Simulation summary

We ran rev-vdW-DF2 on the HCOO adsorbate on the Rh(211) slab with a pre-existing adlayer of 1.7 Cp rings/nm² (supercell area of 1.78 nm²) (remark: the search may have missed a lower arrangement of the layer) and found that its net Bader charge on the adsorbate is -0.58 e, its work function change on adsorption is -0.02 eV and its highest harmonic wavenumber of the adsorbate is 2921 cm-1.